Simulation summary

Formula, Space group, Functional, K0 [GPa]
orthorhombic FeCo2Pt6, "Fmmm, No. 69", r2SCAN meta-GGA, 235